Computed values

Calculations on a (10-10) thin film of Nb6CN2 (≈9-Å-thick layer with the outermost Nb substituted by W, indices in the ordered crystal's lattice basis) with r2SCAN meta-GGA yield a DOS within ~0.2 eV of E_F of 0.558 states/eV per atom.

With DFT (PBEsol), we obtain for the Ru2CoCuAl2(110) surface (P4/mmm) (4.1 Å thin film) a net magnetic moment μ of 0.31 μB per atom.

Calculations on a N-for-O substitution in Y2BiO2 (I4/mmm) (1 out of 10) with DFT (PBEsol) yield a substitutional energy of 4.09 eV.

Calculations on a neutral vacant Rh site (site 2 of 3) in Sr2Rh4BiSb3 (C222) (30-atom cell, chemical potentials of the pure elements) with HSE06 hybrid DFT (remark: doubtful: it includes the strain energy of another functional's geometry) yield an E_form of 1.04 eV.

With DFT (PBEsol), we obtain for a neutral Ti vacancy (next to 6 C) in Ti4C3N (Pm-3m) (32-atom cell, from the pure elements) an E_form of 8.38 eV.

With DFT (PBEsol), we obtain for a neutral Co-on-V antisite (next to 10 Co and 2 V) in V3Co13 (Amm2) (32-atom cell) (remark: doubtful) a DOS within ~0.4 eV of E_F of 1.235 states/eV per atom, a degree of spin polarisation around E_F of -33.64 %, a net spin magnetisation per cell of 26.92 μB and a highest spin magnetic moment among all atomic sites of 1.677 μB.

With TM, we obtain for a 2D slab of NiPSe3 (R-3) (layer count 2) (remark: not the ground state) an E_vac − E_CBM of 4.82 eV.

Calculations on a 2D slab of PtS2 (P6_3mc) (layer number N = 1) with TASK yield a theoretical min. direct gap of 2.420 eV.

With mBJ, we obtain for SbAs3N4O4 (P1) a m_e* of 0.80 mₑ.

With SCAN, we obtain for the K2HOBr(100) surface (P2_1/m) (12.6 Å thin film) an E_vac − E_CBM of 0.73 eV.

Calculations on HfTiZnGa (I-4m2) with DFT-LDA yield a DOS within ~0.2 eV of E_F of 0.809 states/eV per atom and an average electron speed at the Fermi level of 3.265 10⁵ m/s.

Calculations on a 2D slab of ZrSnS4 (Pmc2_1) (layer number N = 1) with PET-OMAD-S+D3(BJ) (machine-learned potential) yield an energy of cleavage of 0.54 J/m².

With DFT-LDA, we obtain for the Ag3AsS4(100) surface (Pmn2_1) (15.5 Å thin film) (remark: doubtful: it includes the strain energy of another functional's geometry) a specific surface energy of 0.42 J/m².

Calculations on Ta2NbSiC4 (P3m1) with DFT (PBEsol) (remark: without LO-TO splitting) yield a maximum zone-center phonon frequency (no LO-TO splitting) of 717 cm⁻¹.

With DFT-LDA, we obtain for a neutral vacant Y site in YZrSb (I4/mmm) (30-site supercell) a DOS within ~0.4 eV of E_F of 0.946 states/eV per atom.

Calculations on Ru2ZnAl3 (P4/mmm) with HSE06 hybrid DFT (remark: doubtful: it includes the strain energy of another functional's geometry) yield a formation energy of -0.69 eV atom⁻¹.

With rVV10, we obtain for Sc substituting for Pt in 1T-PtSe2 (P-3m1) (1 in 9) a unit-cell edge length a of 3.808 Å, a unit-cell parameter c of 5.397 Å, a ⟨d_NN⟩ (dopant site, 6-fold coordination) of 2.684 Å and a volume change per atom of 3.541 %.

Calculations on the (001) surface of MoFe2B4 (Immm) (12.5 Å film) with DFT (PBEsol) yield a mean nearest-neighbor separation of 1.938 Å, a film thickness t from the outermost nuclear positions of 10.82 Å and a shortest interatomic distance d_min of 1.779 Å.

Calculations on Ag10FeCu5 (P4mm) (middle dopant–dopant configuration) with r2SCAN meta-GGA yield a DOS within ~0.4 eV of E_F of 0.395 states/eV per atom, a degree of spin polarisation around E_F of -31.08 %, a net spin magnetisation per cell of 6.032 μB and a highest spin magnetic moment among all atomic sites of 3.140 μB.

With HSE06 hybrid DFT, we obtain for the CsAcSSe(11-20) surface (R3m) (8.9 Å thin film) a theoretical electronic band gap of 3.09 eV.

Calculations on Zn substituting for Al in ZrPt3Al2 (P63/mmc) (1 in 12) with DFT (PBEsol) yield a DOS within ~0.4 eV of E_F of 0.406 states/eV per atom.

Calculations on Fe9Al2Ga (P-3m1) with r2SCAN meta-GGA yield a net magnetic moment μ of 1.80 μB per atom.

Calculations on a Br-for-S substitution (site 3 of 3) in hexagonal Ga2S3 (1 out of 18) with DFT (PBEsol) yield a substitutional energy of 0.93 eV.

With r2SCAN meta-GGA, we obtain for a neutral vacant Al site in VCo9Al2 (P4/mmm) (48-site supercell) (remark: doubtful) a DOS within ~0.4 eV of E_F of 0.713 states/eV per atom, a degree of spin polarisation around E_F of -55.60 %, a net spin magnetisation per cell of 45.61 μB and a highest spin magnetic moment among all atomic sites of 1.634 μB.

Calculations on the Al2CO(110) surface (I-42d) (7.8 Å thin film) with GAM yield a theoretical min. direct gap of 1.196 eV.

With r²SCAN+rVV10+SOC, we obtain for Pt2AgB (P2_1/m) a DOS within ~0.4 eV of E_F of 0.261 states/eV per atom.

With r²SCAN+D3(BJ), we obtain for TiMo2S5Se (Cm) a unit-cell edge length a of 15.39 Å, a unit-cell parameter b of 3.236 Å, a unit-cell parameter c of 7.152 Å, a theoretical density of 4.773 g cm⁻³, a mean nearest-neighbor separation of 2.406 Å and a lattice parameter β (conventional cell) of 110.7 °.

With r2SCAN meta-GGA, we obtain for the (11-20) surface of Mo4C3 (R3m) (6.0 Å film) a mean nearest-neighbor separation of 2.026 Å, a film thickness t from the outermost nuclear positions of 4.653 Å and a shortest interatomic distance d_min of 1.961 Å.

Calculations on the HfGa2(100) surface (Cmmm) (5.9 Å thin film) with DFT (PBEsol) yield a specific surface energy of 1.71 J/m².

With DFT (PBEsol), we obtain for Ge substituting for Al in Hf3Rh2Al3 (P-62m) (1 in 9) a substitutional energy of -0.23 eV.

Calculations on the (001) surface of WPt2 (Cmcm) (4.5 Å film) with HSE06 hybrid DFT yield an electron work function of 5.19 eV.

With r2SCAN meta-GGA, we obtain for the CsYSnCl6(11-20) surface (P312) (14.3 Å thin film) (remark: doubtful: it includes the strain energy of another functional's geometry) a specific surface energy of 0.16 J/m².